Calculated properties

formula & symmetry & theory & result \\
\hline
La6ScTe8 & R-3, No. 148 & r2SCAN+rVV10 & computed Eg^SOC 0.00 eV \\
BaMg2Ag2In2 & R-3m, No. 166 & r2SCAN & average net Bader charge per Ba atom 1.25 e; average net Bader charge per Mg atom 1.47 e; average net Bader charge per Ag atom -1.17 e; average net Bader charge per In atom -0.92 e \\
KCuO & I4/mmm, No. 139 & r2SCAN & slope of Eg versus pressure 39.2 meV/GPa; computed change in band gap per unit volumetric strain -1.39 eV; computed volume deformation potential of the minimum direct band gap -1.60 eV; B 35.3 GPa \\
Cu6CoGeS8 & F-43m & r2SCAN & total magnetic moment per atom 0.11 μB per atom \\
Cs3UF8 & P6_3mc, No. 186 & r2SCAN+U & mean Cs Bader volume 35.3 Å^3; mean U Bader volume 15.1 Å^3; mean F Bader volume 16.8 Å^3 \\
Ti5Cu2Ga5 & C2/m, No. 12 & r2SCAN & mean Ti Bader volume 11.8 Å^3; mean Cu Bader volume 15.0 Å^3; mean Ga Bader volume 18.7 Å^3 \\
Sr2PtGe3 & Fmmm, No. 69 & r2SCAN & ħω_p (intraband, unscreened) 3.13 eV; minimum Drude plasma frequency over polarization directions 1.88 eV; first (lowest) plasmon energy 13.18 eV; opaque-surface solar absorptance α_sol 56 %; visible light transmission (VLT) through a 10 nm film 33 %; spectral extent of optical hyperbolicity 0.00 eV \\
La6Sn2AsTe3 & C2/m, No. 12 & r2SCAN+rVV10 & nearest-neighbour bond length d(La–As) 3.11 angstrom; nearest-neighbour bond length d(La–Sn) 3.17 angstrom; nearest-neighbour bond length d(La–Te) 3.27 angstrom \\